DFT results

crystal; space group; case; method; result
ordered CdBe2S1.5Se1.5; P3m1; -; HSE06 hybrid DFT; average electron effective mass 0.30 m0
AlCrBi2O6; R3; -; r²SCAN+rVV10; average electron effective mass 0.44 m0
ordered Cd0.25Zn0.75Se0.5Te0.5; Pm; -; DD-r²SCANH; computed direct band gap 1.806 eV
B3P2Sb; P3m1; -1% biaxial strain in the (0001) plane; PET-OMat-S (machine-learned potential); "E_strain 2.818 meV/atom; average in-plane stress (tensile positive) -3.299 GPa"